Relaxed structures from a DFT study of a free-standing 0.59 nm diameter [001] nanowire of W2N (I41/amd); 18 atoms per repeat

They can include metastable forms, forms that only their symmetry keeps from distorting, and reference structures, such as a clean host or a free molecule. Many lattices were held, and may come from another functional.

A wire (6 N and 12 W atoms), relaxed in PBEsol:
18
Lattice="7.8595 0 0 0 15.8 0 0 -7.9 13.6832" pbc="T F F"
N 1.9 1.787 5.672
N 7.829 3.95 5.725
N 1.9 6.113 5.672
W 2.197 3.95 5.776
W 7.636 2.011 5.879
W 5.435 3.95 5.864
W 7.636 5.889 5.879
W 3.984 1.903 5.993
W 3.984 5.997 5.993
W 1.911 1.904 7.69
W 1.911 5.996 7.69
W 6.118 2.011 7.805
W 0.459 3.95 7.82
W 6.118 5.889 7.805
W 3.697 3.95 7.907
N 3.996 1.787 8.011
N 5.924 3.95 7.958
N 3.996 6.113 8.011

A wire (6 N and 12 W atoms), relaxed in r2SCAN:
18
Lattice="7.8595 0 0 0 15.8 0 0 -7.9 13.6832" pbc="T F F"
N 1.891 1.773 5.678
N 7.816 3.95 5.696
N 1.891 6.127 5.677
W 2.228 3.95 5.764
W 7.615 2.001 5.875
W 5.405 3.95 5.864
W 7.615 5.9 5.875
W 3.999 1.895 5.983
W 3.999 6.005 5.983
W 1.898 1.898 7.7
W 1.897 6.003 7.699
W 6.138 2.001 7.809
W 0.486 3.95 7.819
W 6.138 5.899 7.809
W 3.666 3.95 7.92
N 4.006 1.771 8.006
N 5.937 3.95 7.988
N 4.006 6.129 8.004
